## KNaSO₄ in P3m1, No. 156, hole-type charge carriers
HSE06+SOC results
remark: The holes are so heavy that they may hop rather than move in bands, which the calculation assumes
S (600 K, doping 1e+18 cm⁻³): 860 uV/K
S (600 K, doping 1e+19 cm⁻³): 662 uV/K
S (600 K, doping 1e+20 cm⁻³): 463 uV/K
S (600 K, doping 1e+21 cm⁻³): 264 uV/K

## MgAl₂Te₄ (magnesium aluminum telluride) in I4̄, No. 82, T = 600 K
r²SCAN+rVV10 results
lattice thermal conductivity (κl) along [100]: 2.2 W m-1 K-1
lattice thermal conductivity along the b axis: 2.2 W m-1 K-1
κph ∥ c: 2.8 W m-1 K-1

## Zn₂SnS₄ (zinc tin sulfide) in I4̄2m, No. 121, conduction-band electrons
r²SCAN+SOC results
S (300 K, doping 1e+18 cm⁻³): -332 uV/K
S (300 K, doping 1e+19 cm⁻³): -152 uV/K
S (300 K, doping 1e+20 cm⁻³): -44 uV/K

## Ag₂F₃ (silver fluoride) in C2/c, No. 15
DFT-r2SCAN results
mass-specific isochoric heat capacity at 298 K: 0.420 kJ/(kg K)

## columbite TiO₂, hole-type charge carriers
r²SCAN+SOC results
maximum power factor divided by relaxation time at 300 K: 17 ×10¹⁰ W/(m K² s)
maximum power factor divided by relaxation time at 600 K: 45 ×10¹⁰ W/(m K² s)
maximum power factor divided by relaxation time at 900 K: 61 ×10¹⁰ W/(m K² s)

## tarbuttite (Zn₂(PO₄)(OH)), T = 300 K
DFT-r2SCAN results
single-grain lattice thermal conductivity κl (a axis, 100 nm grain): 2.4 W m-1 K-1
phonon thermal conductivity in the b direction inside one 100 nm grain: 2.8 W m-1 K-1
lattice thermal conductivity κL of an individual 100 nm crystallite along the c axis: 2.1 W m-1 K-1

## CuInSiSe4 in I-4, at 600 K
r²SCAN+rVV10 results
upper cut-off frequency enclosing 50% of the integrated spectral thermal conductivity κ(ω) for 100 nm grains: 38 1/cm
upper cut-off frequency enclosing 90% of the integrated spectral thermal conductivity κ(ω) for 100 nm grains: 64 1/cm

## Cu₂CdSiTeS₃ in Cm, No. 8
DFT-r2SCAN results
remark: signs depend on the cell's orientation
Pockels tensor component r51 (electronic part): -1.90 pm/V
Pockels tensor component r13 (electronic part): -1.89 pm/V
Pockels tensor component r11 (electronic part): -1.15 pm/V
Pockels tensor component r31 (electronic part): -0.82 pm/V
Pockels tensor component r53 (electronic part): -0.83 pm/V
Pockels tensor component r33 (electronic part): -1.14 pm/V